First-principles data

| Formula | System | Functional | Remark | C_Q(⁷¹Ga) [MHz] |
|---|---|---|---|---|
| low-density amorphous InGaZnO4 (5.53 g/cm³) | Ga atom (bonded to 4 O; 2.88 Å from the defect) at an O vacancy (charge 0; the missing O was bonded to 2 In and 1 Ga; nearest metals In at 1.9 Å, In at 2.0 Å, Ga at 2.9 Å, Zn at 3.9 Å and Zn at 4.0 Å) | HSE06 on r²SCAN geometries | such values missed their lab check; a learned potential made the glass | 34.0 |